- ZrPdAs2 (P4/nmm): r²SCAN V/N 17.6 Å³ per atom
- ZnNi<sub>2</sub>Mo (P4/mmm, tetragonal): r²SCAN V/N 12.2 Å³ per atom
- Al<sub>2</sub>RbCsF<sub>8</sub> (R-3, rhombohedral): r²SCAN V/N 19.3 Å³ per atom
- NbBe12 (I4/mmm): r²SCAN V/N 8.7 Å³ per atom
- Al<sub>11</sub>Ca<sub>28</sub> (Imm2, orthorhombic): r²SCAN V/N 32.5 Å³ per atom
- Ta<sub>3</sub>LuO<sub>9</sub> (Pnma, orthorhombic): r²SCAN V/N 11.5 Å³ per atom
- Mg3Cu2Al (Fd-3m): r²SCAN V/N 16.6 Å³ per atom
- PuCe<sub>2</sub>N<sub>3</sub> (Immm, orthorhombic): r²SCAN V/N 15.9 Å³ per atom